DFT results

When Cu(111) surface (film thickness 16.8 Å) is calculated with r2SCAN, the electronic density of states near the Fermi level (within about 0.2 eV) is 0.304 states/eV per atom.